Simulation summary

1. zinc-blende ZnS (F-43m), sulfur-site oxygen, under the most favourable growth conditions for the dopant, Δμ_O = -3.28 eV and Δμ_S = -1.97 eV relative to the elemental phases: r²SCAN with HSE06 band edges (remark: not checked against measurements) formation energy at the VBM for charge state 0 0.73 eV, formation energy at the VBM for charge state -1 4.23 eV, formation energy with the Fermi level at midgap 0.73 eV
2. wurtzite AlN, complex formed by aluminum-site lithium and aluminum-site calcium, charge 0, spin 1/2, about C1 symmetry, nucleus: N with 1 N at 1.39 Å, 2 Al at 1.99 to 2.01 Å, 1 Li at 2.04 Å and 1 Ca at 2.48 Å, with the most spin: hybrid DFT (HSE06) (remark: the sign means little, as η is near 1) ¹⁴N NQCC -3.89 MHz, asymmetry of the EFG tensor 0.91